Crystal; Case; Theory; Remark; Result
one Ar atom on defective freestanding ML 1H-WSe2 (single Se vacancy in the top plane); -; rev-vdW-DF2 on r²SCAN+rVV10 geometries; "r2SCAN+rVV10 missed its lab check on the few such cases measured; new bonds form within the sheet; an electronic state is unsure"; energy at the minimum within the aperture relative to the separated gas and sheet 2.75 eV
amorphous indium gallium oxide with an atomic In:Ga ratio of 2:1; "In atom (neighbours O at 2.13, 2.13, 2.16, 2.19, 2.25 and 2.29 Å; nearest metal Ga at 3.08 Å), defect-free, quenched sample 6"; LAK ΔSCF on r²SCAN geometries; "not checked against measurements; a learned potential made the glass"; In 3d BE shift vs. mean In BE of the defect-free film -0.27 eV